Calculated properties

We ran PBEsol ΔSCF on r²SCAN+rVV10 geometries on a surface Mo atom (bonded to H and 10 Mo; level with the adsorbate-free surface's top heavy atom; one of 2 alike) beside the adsorbed product of the step SiH4 → SiH3* + H* on clean Mo(110) surface (areal coverage of 0.89 per square nanometer) (remark: its lab check passed, but had no case like this; the product may have lower forms) and found that its Fermi-referenced Mo 3d5/2 XPS binding energy calibrated to a single measured peak is 227.71 eV and its Mo 3d5/2 CLS relative to the substrate component is -0.19 eV.